Calculated properties

At the HSE06 ΔSCF on r2SCAN+rVV10 geometries level, a C atom (in C8H12HfNO2; bonded to H, 2 C and Hf; one of 5 alike) of the adsorbed product of the step O-Hf(C5H5)(NMe2)2* + HCOOH → O-Hf(C5H5)(NMe2)(O2CH)* + HNMe2 (earlier: HfCp(NMe2)3 binds at O-H and loses NMe2 as HNMe2) on α-cristobalite SiO$_{2}$(101) surface with 4.9 single silanol groups per nm² (surface coverage 0.61 nm⁻²) (remark: not checked against measurements; the product may have lower forms) shows a C 1s core-level shift (CLS) referenced to the C atom with H, 2 C and Hf neighbors in an isolated HfCp(NMe2)3 molecule of 0.38 eV.
At the TASK on r2SCAN geometries level, cubic In$_{2}$O$_{3}$ (space group Ia-3) in which Zr replaces 1.56% of the In atoms (4.8×10²⁰ cm⁻³) (dopants: neutral and periodic, site neighbors: 6 O, lattice: undoped r2SCAN, site symmetry: 2, SOC: off) (remark: the same calculation in HSE06 missed its lab check; another form is close in energy, and other methods may prefer it) shows a theoretical E$_{g}$(charged) − E$_{g}$(neutral) for the undoped host with as many extra electrons in jellium of -0.025 eV, a blue shift of the absorption edge of the undoped host at the same electron concentration in jellium of 0.746 eV, an electron effective mass from the plasma frequency (undoped host in jellium, same n) of 0.344 m0 and an unscreened ħω_p (undoped host, same electron count, jellium background) of 1.38 eV.